[BEEF-vdW on rev-vdW-DF2 geometries] unmodified copper (100), ordered monolayer of the alkyne C14H26 (R-C≡CH → RCC* + ½ H2, R = dodecyl), 4.51 molecules/nm², 2 per cell (remark: not checked against measurements): reaction energy per molecule relative to the uncoated surface and gas-phase molecules (negative = favorable) = -1.25 eV, work function of the bare surface = 4.73 eV
[optB88-vdW on rev-vdW-DF2 geometries] unmodified cobalt (0001), ordered monolayer of the alcohol C4H10O (R-OH → RO* + ½ H2, R = butyl), 4.76 molecules/nm², 1 per cell (remark: not checked against measurements): reaction energy per molecule relative to the uncoated surface and gas-phase molecules (negative = favorable) = -1.17 eV
[BEEF-vdW on rev-vdW-DF2 geometries] unmodified molybdenum (110), ordered monolayer of the thiol C12H10S (R-SH → RS* + ½ H2, R = biphenyl-4-yl), 4.77 molecules/nm², 2 per cell (remark: not checked against measurements): reaction energy per molecule relative to the uncoated surface and gas-phase molecules (negative = favorable) = -2.62 eV, work function of the bare surface = 4.79 eV
[optB88-vdW on rev-vdW-DF2 geometries] bare W(110), ordered monolayer of the carboxylic acid C13H26O2 (R-COOH → RCOO* + ½ H2, R = dodecyl), 4.72 molecules per nm², 1 per cell (remark: not checked against measurements): reaction energy per molecule relative to the uncoated surface and gas-phase molecules (negative = favorable) = -3.61 eV